Simulation summary

Formula	Symmetry	Theory	Result
Y2NiPbP	#194	r²SCAN	magnetic moment 0.00 μB per atom
OsP	Pnma	r2SCAN+rVV10	magnetic moment 0.00 μB per atom
NaIn2GaF6	#225	GGA-PBE	shear modulus G 11.2 GPa; elastic modulus (E) 31 GPa
Cr2O5	#59	r2SCAN+U	maximum local magnetic moment 0.74 μ_B; saturation magnetisation μ_0M_s 0.00 T; ferromagnetic stabilization energy relative to the lowest competing magnetic order -75 meV per magnetic atom